First-principles data

crystal & space group & system & theory & remark & result \\
\hline
CIn$_{2}$Te & R3m, rhombohedral & +2% biaxial strain parallel to (0001), zero out-of-plane strain & PBEsol & - & strain-induced change in total energy 7.631 meV atom⁻¹; mean in-plane stress (negative in compression) 2.733 GPa \\
L12 LaSn$_{3}$ & Pm-3m, cubic & +2.25% strain along [001], no Poisson relaxation & PBEsol & - & strain-induced change in total energy 3.765 meV atom⁻¹; stress along the uniaxial loading direction (positive for tension) 1.899 GPa \\
AuCuSn8 & C222 & +1% uniaxial strain along [100] & PBEsol & - & strain-induced change in total energy 0.427 meV atom⁻¹; stress along the uniaxial loading direction (positive for tension) 0.629 GPa \\
O$_{8}$Ti$_{3}$V & Immm, orthorhombic & +1% strain along [010], no Poisson relaxation & CHGNet 0.3.0 (machine-learned potential) & - & strain-induced change in total energy 1.184 meV atom⁻¹; stress along the uniaxial loading direction (positive for tension) 3.425 GPa \\
Bi$_{2}$GeSb$_{2}$Te$_{7}$ & P-3m1, trigonal & (0001) plane strained biaxially by +0.5% & rev-vdW-DF2 & - & strain-induced change in total energy 0.299 meV atom⁻¹; mean in-plane stress (negative in compression) 0.343 GPa \\
Mn$_{4}$NiZn$_{5}$ & Cmmm, orthorhombic & +3% biaxial strain parallel to (001), zero out-of-plane strain & PBEsol & doubtful & strain-induced change in total energy 12.71 meV atom⁻¹ \\
hcp Zn & P6$_{3}$/mmc, hexagonal & -1% [0001] uniaxial strain & PET-OMat-S (machine-learned potential) & doubtful: it relaxed to a cell whose proportions differ from the given one's by over 8% & strain-induced change in total energy 0.080 meV atom⁻¹; stress along the uniaxial loading direction (positive for tension) -0.140 GPa \\
MoO$_{4}$W & P-6m2, hexagonal & -3% biaxial strain parallel to (0001), zero out-of-plane strain & PBE+D3(BJ) & doubtful & strain-induced change in total energy 47.86 meV atom⁻¹ \\